{"compound": "Ir/Mo(110) (single adatom)", "method": "r2SCAN+rVV10", "distance to the nearest Mo atom (at the easiest hop's saddle) [Å]": 2.37, "height above the clean surface's outermost atom (at the easiest hop's saddle) [Å]": 1.84, "Bader charge (at the easiest hop's saddle) [e]": -0.84, "magnitude of its Hirshfeld spin moment (at the easiest hop's saddle) [μB]": 0.00}